With PET-MAD-S 1.6 (machine-learned potential), we obtain for a neutral tin-on-sulfur antisite defect (Sn_S) (next to 1 Pb and 5 Sn) in PbSn4S5 (space group I4) (30-atom cell, from the pure elements) an E_f of 1.9 eV.
With PBEsol, we obtain for sulfur incorporated on the phosphorus sublattice (S_P) (next to 6 Nb) in Ta3Nb5As3P5 (space group P1) (1 in 10) a substitutional energy of -0.2 eV.
With r2SCAN+SOC, we obtain for SrZrPt2 (110) (space group P4/mmm) (4.8 Å film) (remark: doubtful: it includes the strain energy of another functional's geometry) a specific surface energy of 0.9 J/m2.
Calculations on a neutral molybdenum-on-tellurium antisite defect (Mo_Te) (next to 3 Mo) in WMo3S4Te4 (space group Pmm2) (24-atom cell) with rVV10 yield a total spin moment ms of the cell of 2 μ_B and a maximum local spin moment of 1.335 μ_B.